Simulation summary

Within DFT-PBEsol, tetragonal platinum tetrafluoride (PtF$_4$) in I4$_1$md, #109 (ε_[110] = +1.5%, uniaxial) is found to have a mean transverse strain of -1.146 %. Within SCAN+rVV10, orthorhombic HgZnCdMgSe$_4$ in Pmm2, #25 is found to have a volume of 26.3 Å³ per atom. tetragonal Zn$_3$AuCa in I4mm, #107 was studied in PET-OMat-S (machine-learned potential), where its lowest optical phonon at the zone centre (negative if imaginary) equals 62.40 cm⁻¹. triclinic C$_{12}$H$_{10}$As$_2$Te$_2$ in P1, #1 was studied in MN15, where its calculated band gap equals 3.01 eV. Within AM05, hexagonal InNaSbH in P6$_3$mc, #186 (at the lattice parameters of NaInAsH) is found to have a calculated band gap of 0.61 eV. monoclinic zirconium trisulfide (ZrS$_3$) in P2$_1$/m, #11 (ε_[001] = -1.5%, uniaxial) was studied in rev-vdW-DF2, where its mean electron effective mass equals 0.82 electron masses. tetragonal ZnPtY$_2$ in P4/mmm, #123 (at the lattice parameters of Y$_2$NiZn) was studied in DFT-PBEsol, where its density of states within about 0.2 eV of the Fermi level equals 0.634 states/eV per atom, its mean Fermi velocity equals 4.170 10⁵ m/s, its shear modulus (Hill average) equals 45.04 GPa, its Young's modulus (Hill average) equals 118.5 GPa, its elastic constant C11 equals 161.8 GPa and its elastic constant C12 equals 90.03 GPa. Within DFT-PBEsol, tetragonal silver aluminum selenide (AgAlSe$_2$) in I4/mcm, #140 is found to have a density of 5.915 g/cm³, a mean distance to the nearest neighbour of 2.579 Å, a lattice constant a of 7.307 Å, a lattice constant c of 6.157 Å and a mean distance from the Ag site to its 10 nearest neighbours of 3.091 Å. When AgAlSe2 (chalcopyrite, I-42d) is measured, the density is 5.07 g/cm³ (X-ray). Within DFT (LDA), rhombohedral magnesium cyanamide (MgCN$_2$) in R$\bar{3}$m, #166 (under biaxial strain of -1.5% in the (11$\bar{2}$0) plane) is found to have a hole mass (harmonic mean over directions) of 1.131 m_e, an energy relative to the unstrained cell of 4.647 meV/atom and a mean in-plane stress, positive in tension of -4.825 GPa. Within hybrid DFT (HSE06), cubic FeRuBa$_2$O$_6$ in Fm$\bar{3}$m, #225 is found to have a largest spin moment on one atom of 4.167 μB. rhombohedral NiPtTi$_2$Si$_2$ in R3m, #160 was studied in DFT (LDA), where its formation energy equals -0.89 eV per atom. Within DFT-PBEsol, trigonal BiIn$_4$ in P$\bar{3}$m1, #164 is found to have a volume of 26.7 Å³ per atom. Within DFT (r2SCAN), rhombohedral Zn$_5$Cd$_2$Se$_7$ in R3m, #160 is found to have a hole mass (harmonic mean over directions) of 0.337 m_e. Within WC, rhombohedral MoAsF$_6$ in R$\bar{3}$, #148 is found to have a largest spin moment on one atom of 1.679 μB. tetragonal LaTeF in P4/nmm, #129 was studied in DFT-PBEsol, where its calculated band gap equals 0.45 eV. rhombohedral GaZnAg$_2$Y$_4$ in R$\bar{3}$m, #166 was studied in PET-OMat-S (machine-learned potential), where its elastic constant C44 equals 24.83 GPa, its Poisson's ratio (Hill average) equals 0.307, its longitudinal speed of sound in a polycrystal equals 4.005 km/s, its transverse speed of sound in a polycrystal equals 2.112 km/s and its elastic Debye temperature equals 244.8 K.